| formula | space group | method | dNN(Cu–S) [Å] | dNN(Pu–S) [Å] | dNN(Pb–S) [Å] |
|---|---|---|---|---|---|
| orthorhombic Pb2CuPuS5 | Cmc21 | r2SCAN | 2.27 | 2.66 | 2.91 |